Calculated properties

formula & symmetry & method & net magnetic moment [μB/atom] \\
\hline
Mn4NbHf & P-3m1 & r²SCAN & 0.00 \\
CoBrF & C2/m & r2SCAN+U+rVV10 & 0.00 \\
UScK2S4 & P2/m & r²SCAN & 0.38 \\
Ga4V5 & P63/mcm & r²SCAN & 0.00 \\